Computed values

Calculations on LaSc4P4As (Imm2) with DFT (PBEsol) yield a density of states within about 0.4 eV of the Fermi level of 0.172 states/eV per atom, a shear modulus (Hill average) of 53.96 GPa, a Young's modulus (Hill average) of 135.5 GPa, a highest zone-centre vibration of the computed cell of 359.7 cm⁻¹, an energy of mixing from La5P4As and Sc5P4As in the Immm structure of 76.37 meV/atom and a Poisson's ratio (Hill average) of 0.256.

Calculations on ordered Mg0.25Hg0.75S (P3m1) with HSE06 hybrid DFT yield a formation energy of -0.57 eV per atom.

With MACE-MPA-0 (machine-learned potential), we obtain for Pb3SnO6 (R-3) (remark: without LO-TO splitting) a highest zone-center phonon of 616 cm⁻¹.

With r2SCAN+rVV10, we obtain for ditantalum silicide (I4/mcm) ((001) plane strained biaxially by +1.5%) a density of states within about 0.2 eV of the Fermi level of 0.493 states/eV per atom.

With r2SCAN meta-GGA, we obtain for Al2SSe2 (C2/m) a lowest optical phonon at the zone centre (negative if imaginary) of 15.16 cm⁻¹.

Calculations on Mg2Au2Al (C2/m) with WC yield a density of states within about 0.4 eV of the Fermi level of 0.287 states/eV per atom.

With r2SCAN meta-GGA, we obtain for Mg6IrRh2Cu3 (C2/m) a theoretical band gap of 0.00 eV.

With HISS, we obtain for YPd2Al3 (P6/mmm) (+3% biaxial strain in the (10-10) plane) a lowest optical phonon at the zone centre (negative if imaginary) of 117.8 cm⁻¹.

With evGW@r2SCAN, we obtain for ordered InP0.6As0.2Sb0.2 (Cm) ((001) plane strained biaxially by +1.5%) a theoretical smallest direct gap of 0.568 eV.

Calculations on ST12 germanium with DFT-LDA yield a theoretical band gap of 0.47 eV.

With BEEF-vdW, we obtain for CoAgTe4 (P2/m) a bulk modulus of 34 GPa.

With AFQMC, we obtain for LiAgMoO4 (I-4) a cohesive energy of 4.834 eV/atom.

Calculations on Pd3MgCu2 (P-3m1) with DFT (PBEsol) yield a density of states within about 0.2 eV of the Fermi level of 0.408 states/eV per atom, a shear modulus (Hill average) of 52.22 GPa, a Young's modulus (Hill average) of 140.5 GPa, an elastic constant C11 of 227.0 GPa, an elastic constant C12 of 105.5 GPa and an elastic constant C13 of 106.4 GPa.

Calculations on Sn2Pb4SiO8 (I-4m2) with DFT (PBEsol) yield an electron effective mass of 0.45 electron masses.

Calculations on Ga3PAs2 (P3m1) with HSE06 hybrid DFT (remark: doubtful: it includes the strain energy of another functional's geometry) yield a formation energy of -0.47 eV per atom.

With r2SCAN+D3(BJ), we obtain for ordered GaTe0.5S0.5 (P6_3mc) (external pressure of 4 GPa) a theoretical band gap of 0.73 eV.